Simulation summary

At the r²SCAN+rVV10 with HSE06 band edges level, tetragonal TmOI(001) covered by orthorhombic perovskite LaCrO3(100) (remark: 4f levels left out) shows a valence band step from TmOI to LaCrO3 of 0.49 eV and a conduction band step from TmOI to LaCrO3 of 0.88 eV.
At the r2SCAN level, a film of YTe on AlGaN2(0001) shows an interface energy of 0.17 J/m^2.
At the r²SCAN+rVV10 with HSE06 band edges level, Sc(0001)/LaPO4(010) (monazite type) shows an electron barrier height of 2.11 eV.
According to r²SCAN+rVV10, face-centered cubic Pd(111) grown on tetragonal TeO2(101) (remark: this method failed a lab check: work of separation) has an interfacial work of separation of 1.12 J/m^2.
According to r²SCAN+rVV10 with HSE06 band edges, cubic Ge(100) covered by cubic BaO(100) has a valence band step from Ge to BaO of -3.29 eV and a conduction band step from Ge to BaO of -0.73 eV.
According to r²SCAN+rVV10 with HSE06 band edges, CoAl(110) on Pb-ended PbTiO3(100) (tetragonal perovskite structure) (remark: the interface didn't stay intact) has an electron barrier height of 0.76 eV.
According to r²SCAN+rVV10, orthorhombic Si2N2O(110) grown on body-centered cubic Mo(100) (remark: this method missed its lab check) has an ion-clamped dielectric constant of the film perpendicular to its plane of 3.20.
At the r²SCAN+rVV10 with HSE06 band edges level, orthorhombic PtGe(001)/SiC(110) [F-43m] (remark: this method failed a lab check: a barrier's change between two metals on one substrate) shows an electron barrier height of 0.88 eV and a hole barrier height of 1.35 eV.